First-principles data

PET-OMAD-S (machine-learned potential) gives chalcopyrite CdSnAs<sub>2</sub> [I-42d] a volume per atom of 28.0 Å³/atom.
HSE06 gives tetragonal MgRhN [P4<sub>2</sub>/mmc] a volume per atom of 13.2 Å³/atom.